Computed values

gas-phase reaction Ti(CH2Ph)Cl3 → TiCl3 + CH2Ph; ωB97M(2)//PBE0-D3(BJ); BDE_298 187.6 kJ mol⁻¹
an extra Rh atom in amorphous SiO2, mean over cells' lowest sites; DFT (r2SCAN) (remark: not checked against measurements; a learned potential made the glass; inside a band); triple donor level (3+/2+) above Ev -1.09 eV
an isolated pair of neutral S and V atoms, lowest electronic state found, relative to the separate atoms; scalar-relativistic ωB97M-V (remark: not checked against measurements); two-body interaction energy at 1.8 Å separation -3.234 eV
gas-phase ion-pair formation e⁻ + HfF(NMe2) → HfF⁺ + NMe2⁻ + e⁻; ωB97M-V//ωB97X-D3(BJ) (remark: not checked against measurements; spin-contaminated); thermochemical threshold at 0 K 10.50 eV
the product complex of the gas-phase ligand exchange In(CH3)3 + Zn(C2H5)2 → In(C2H5)(CH3)2 + Zn(C2H5)(CH3), singlet; ωB97X-D3(BJ); In–C distance (bond broken in the reaction) 2.76 angstrom; MBO of the In–C bond that breaks in the reaction 0.11; Zn–C distance (bond broken in the reaction) 2.91 angstrom; MBO of the Zn–C bond that breaks in the reaction 0.06; r_In–C (bond formed during the reaction) 2.19 angstrom; Mayer bond order of the new In–C bond made by the reaction 0.92
niobium (Nb) in Im-3m, cubic, free-standing 2.97 nm thick (111) film, number of atomic layers: 31, T: 300 K, transport axis: [1-21]; PBEsol on rescaled r2SCAN geometries (remark: not checked against measurements; a slightly lower magnetic state may exist); conductance per unit width in the ballistic limit (Fermi energy shifted by -0.2 eV) 35.3 G₀/nm; conductance per unit width in the ballistic limit (Fermi energy shifted by -0.1 eV) 30.7 G₀/nm; conductance per unit width in the ballistic limit (Fermi energy shifted by +0.1 eV) 27.1 G₀/nm; conductance per unit width in the ballistic limit (Fermi energy shifted by +0.2 eV) 26.5 G₀/nm
subsurface interstitial H under the Si-terminated tetragonal MoSi2(112) surface, the most weakly bound atom of an adsorbed layer of 9.7 H atoms/nm² (8 per cell), with the others left on the surface, most stable site 2.15 to 4.3 Å deep; rev-vdW-DF2; frequency ν of the softest of the three localized H modes with the host held fixed 935 cm^-1; ν_mid(H) (middle of 3 modes, fixed host) 1063 cm^-1; highest of the three H normal-mode frequencies in a rigid host 1302 cm^-1
C2H6 adsorbed on Si-terminated TiSi(210) (axes b < c < a); detailed balance with unit sticking on r2SCAN+rVV10//rev-vdW-DF2 (remark: the same calculation in rev-vdW-DF2 missed its lab check on binding energies); log10 of the thermal desorption rate constant k_des in s⁻¹ at 200 °C 11.0; log10 of the thermal desorption rate constant k_des in s⁻¹ at 300 °C 11.6; log10 of the thermal desorption rate constant k_des in s⁻¹ at 400 °C 12.0
α-cristobalite SiO2(101) surface with 4.9 single silanol groups/nm², reaction O-SiHCl2* + H → O-SiCl2* + H2 (hydrogen abstraction by a radical; following O-H* + SiHCl3 → O-SiHCl2* + HCl; the grafted Si is bonded to one O of the surface), lateral cell size 1.63 nm²; r2SCAN+rVV10 (remark: not checked against measurements); E(separated products) − E(separated reactants) -0.60 eV; energy of the adsorbed products relative to the separated reactants, prior to desorption -0.67 eV; ΔE_des (gaseous product) 0.07 eV
Mo(CO)6 on the AlN(0001) surface with 3/4 ML NH2 and 1/4 ML NH3 on the top Al atoms, molecular adsorption, coverage 1.00 nm⁻²; r2SCAN+rVV10 (remark: not checked against measurements; the slab has an unscreened polarization field); adsorbate binding energy Eb (more negative = stronger binding) -0.46 eV
amorphous TiO2 with 4.1 OH sites per square nanometer on which Ru(PhEt)(Et-chd) has chemisorbed by Ru-O bond formation and H transfer from surface O-H to the Et-chd ligand, H2 adsorbed, slab cell with a surface area of 1.46 nm²; HSE06-D3(BJ)//r2SCAN+rVV10 (remark: not checked against measurements; one patch of a glass that a learned potential made; the precursor's own reaction is doubtful); molecular adsorption energy (negative if bound) -0.12 eV
diamond cubic silicon, F-O pair (F_i–O_i), charge 0, spin 1/2, about Cs symmetry, nucleus: Si with 4 Si at 2.35 to 2.37 Å, 3.16 Å from the atom with the most spin, mean of 2 alike; PBEsol on HSE06 geometries (remark: this charge is never the stable one); ∫(ρ↑ − ρ↓) dV over the atom's Voronoi cell 0.026 electrons
amorphous In-Ga-Zn-O (In:Ga:Zn = 4:1:1), O atom (bonded to 3 In; 3.72 Å from the defect) at interstitial H (charge +1; as a hydroxyl; nearest metals Ga at 2.4 Å, In at 2.7 Å, In at 2.7 Å, Ga at 2.9 Å and Ga at 3.1 Å); DFT (r2SCAN) (remark: such values missed their lab check; a learned potential made the glass; the sign means little, as η is near 1); nuclear quadrupole coupling constant C_Q of ¹⁷O -4.91 MHz; EFG asymmetry parameter η 0.96
*MoO(NH) → *Mo(OH)N on β-Mo2N(001) (Mo/N termination); harmonic transition-state theory on r2SCAN+rVV10//rev-vdW-DF2 (remark: the same calculation in rev-vdW-DF2 missed its lab check on barriers); log10 of the forward rate constant in s⁻¹ at 200 °C -16.0; log10 of the forward rate constant in s⁻¹ at 300 °C -10.8; log10 of the forward rate constant in s⁻¹ at 400 °C -7.2; base-10 logarithm of the reverse reaction rate constant in s⁻¹ at 300 °C -4.3
2-atom Al cluster on the Mo(110) surface, lowest total energy among the structures sampled, no cluster-surface reaction; DFT-PBEsol (remark: the same calculation in r2SCAN+rVV10 missed its lab check); binding energy per atom relative to isolated adatoms (positive = bound) 0.17 eV; detachment energy of one atom to an isolated adatom 0.35 eV; formation energy per metal atom (reference: bulk metal) -0.58 eV; per-atom atomisation energy of the adsorbed cluster into gas-phase atoms, leaving the clean slab 4.39 eV
non-crystalline InGaZnO4 formed by cooling at 270 kelvin per picosecond, O atom (bonded to 3 In and 1 Zn; 2.95 Å from the defect) at an O vacancy (charge +2; the missing O was bonded to 1 In and 3 Zn; nearest metals Zn at 1.9 Å, Zn at 2.1 Å, In at 2.6 Å, Zn at 2.9 Å and Ga at 3.3 Å); DFT (r2SCAN) (remark: not checked against measurements; a learned potential made the glass; includes a lasting rearrangement of the glass; without the cell's charged background, about 0.2 eV higher per unit of positive charge; with the core hole its sign may differ); initial-state O 1s core-level shift (CLS) from the mean O binding energy in the defect-free film -0.12 eV; initial-state contribution to the O 1s binding energy shift, referenced to the same atom with no defect present 0.05 eV